Calculated properties

- amorphous phase of TiSi₂O₆, one CO molecule: r2SCAN+rVV10 (remark: not checked against measurements; a learned potential made the glass; in some cells counted from a lower form of the glass) median diffusion barrier over 5 cells (highest point on the lowest-barrier path through the glass, relative to the lowest-energy site) 1.29 eV, activation energy for diffusion with ZPE correction (peak of the most favourable route through the glass, measured from the lowest-energy site, median across 5 cells) 1.32 eV